First-principles data

## free-standing (011) slab of polar orthorhombic (Pca21) ZrO2 with 8 cation layers, P_s along c, 1 × (F⁻ adsorbed on the + face, F replacing O on the − face) per cell of area 38 Å²
one-shot HSE06 on r2SCAN+rVV10 orbitals and geometries results
remark: not checked against measurements; the bare film is only metastable
E(modified film + released H2O) − E(bare film + consumed HF), per pair of charges added to the faces: -3.539 eV
ionization energy shift with respect to the bare film (referenced to the bulk band edge, average of both faces): 1.32 eV

## substrate-free Hf0.5Zr0.5O2 film 8 cation layers thick, cut parallel to the (100) plane of the tetragonal P42/nmc crystal, planes indexed in a 3.6 × 3.6 × 5.2 Å lattice, alternating hafnium and zirconium planes, 2 Cl replacing oxygen at each of 1 site(s) per 37 Å² per face
r2SCAN+rVV10 results
remark: not checked against measurements; the bare film is only metastable
reaction energy relative to the bare film per O replaced by 2 Cl, consuming HCl and releasing H2O (negative if favorable): -2.870 eV
ionization energy shift with respect to the bare film (referenced to the bulk band edge, average of both faces): 1.77 eV

## unsupported 5-cation-layer HfO2 (111) slab cleaved from the centrosymmetric orthorhombic Pbcn phase, H2O adsorbed on both surfaces at 2 per 48 Å² each, indexed to lattice parameters 4.9, 5.7 and 5.2 Å
r2SCAN+rVV10 results
remark: this method missed its lab check; the bare film is only metastable; it may have no barrier to the lower form; only metastable
E_ads per H2O on the clean slab (negative if exothermic): -2.014 eV